{"compound": "(0001)-oriented Ru with a (2×2) superstructure of hcp-bound O (one O per four surface Ru atoms)", "system": "reaction Hf(NMe2)4 → C8H23HfN4* + H* (by C-H scission, on the surface's metal atoms; Hf(NMe2)4 = tetrakis(dimethylamido)hafnium) at a full inhibitor layer of aniline (bound by aniline → C6H6N* + ½ H2; 4.0 per nm²), A = 1.76 nm² per cell", "method": "r²SCAN+rVV10", "transition-state C–H distance (reacting atoms) [angstrom]": 1.68, "transition-state H–Ru distance (reacting atoms) [angstrom]": 2.55, "transition-state C–Ru distance (reacting atoms) [angstrom]": 3.83}
{"compound": "clean W(110) surface", "system": "reaction Hf(MeCp)2Me2 → C14H19Hf* + H* (by C-H scission; Hf(MeCp)2Me2 = dimethylbis(methylcyclopentadienyl)hafnium) at a full inhibitor layer of bis(dimethylamino)dimethylsilane (bound by SiMe2(NMe2)2 → SiC4H12N* + C2H6N*; 1.3 per nm²), A = 1.48 nm² per cell", "method": "r²SCAN+rVV10", "remark": "the inhibitors move aside, over an unknown barrier", "transition-state C–H distance (reacting atoms) [angstrom]": 1.46, "transition-state H–W distance (reacting atoms) [angstrom]": 2.25, "transition-state C–W distance (reacting atoms) [angstrom]": 2.35}